DFT results

With TASK, we obtain for F at an O vacancy near the interface of amorphous Al$_{2}$O$_{3}$ with SnO(001) (1.1 Å into the amorphous Al2O3 from interface 1) (remark: one site in one model; includes a wider rearrangement of the stack; the same calculation in HSE06 missed its lab check) a trap energy E$_{T}$ − E$_{V}$ for the +1/-1 transition, with respect to the SnO valence band of 0.14 eV.